Compound  Space group  Case  Method  Remark  Axial hyperfine parameter b of ⁹¹Zr (defined by A∥ = a + 2b) [MHz]
baddeleyite (zirconium dioxide)  -  Pd on the Zr site, charge +1, spin 1/2, about C1 symmetry, nucleus: Zr with 7 O at 2.03 to 2.39 Å, 2.39 Å from the atom with the most spin  DD-PBE0 on HSE06 geometries  hardly checked against measurements for such a metal; a lower, rearranged state exists; the isotropic part lacks core polarization  0.38
ordered Hf0.5Zr0.5O2  Pc  complex formed by Si on the Hf site and W on the Hf site, polar orthorhombic phase, Hf and Zr in alternate (001) planes, charge -1, spin 3/2, about C1 symmetry, nucleus: Zr with 7 O at 2.05 to 2.28 Å, 3.42 Å from the atom with the most spin  HSE06  hardly checked against measurements for such a metal; the isotropic part lacks core polarization  -0.29